Calculated properties

We ran PET-OMat-S (machine-learned potential) on MnMo₂Zr (F4̄3m) and found that its longitudinal sound speed in the polycrystalline material is 5.406 km/s, its S-wave velocity of the polycrystalline material is 2.648 km/s and its ΘD (elastic) is 353.0 K.

We ran PBEsol+SOC on CaFeAs2O6 (R3) and found that its maximum spin magnetic moment on a single atom is 3.855 Bohr magnetons and its max. abs. orbital moment on a single atom is 0.017 Bohr magnetons.

We ran r2SCAN on MnCaSb₂ (P4/nmm) and found that its net spin moment is 0.0 μB/atom.

We ran LDA (VWN) on LaZr2Ru2 (I4/mmm) (remark: doubtful) and found that its DOS within ~0.2 eV of EF is 0.920 states/eV per atom.

We ran r2SCAN+D3(BJ) on Bi₃SbSeTe₅ (Pm) and found that its calculated lowest direct bandgap is 0.467 eV.

When MoHgBa₂O₆ (Fm3̄m) is calculated with MACE-MPA-0 (machine-learned potential) (remark: without LO-TO splitting), the ω_max(Γ) is 770 1/cm.

We ran PBEsol on ZnPt₄Mn (P4/mmm) (remark: not the ground state) and found that its DOS within ~0.2 eV of EF is 0.760 states/eV per atom, its DOS spin polarization near EF is 37.73 %, its VRH shear modulus G is 74.45 GPa, its E_VRH is 200.6 GPa, its elastic stiffness coefficient c11 is 373.1 GPa and its elastic stiffness coefficient c12 is 117.2 GPa.

We ran PBEsol on Ir₄SiGe (Pmn2₁) and found that its mean atomic volume is 14 Å^3/atom.

We ran PET-OMat-S (machine-learned potential) on Tl2CuNiCl6 (P-3m1) and found that its mean atomic volume is 25 Å^3/atom.

When Bi₂GaZr₃Hf₃ (P6̄2m) (biaxial ε∥ = +3%, (112̄0) plane) is calculated with r2SCAN, the lattice strain perpendicular to the (112̄0) planes is -2.179 %.

When C18H12ClN3O3 (P-1) (at 8 GPa) is calculated with HSE06+D3(BJ) (remark: without LO-TO splitting), the ω_max(Γ) is 3394 1/cm.

We ran BEEF-vdW on GaAlNb₆C₂ (Amm2) and found that its DOS within ~0.2 eV of EF is 0.451 states/eV per atom.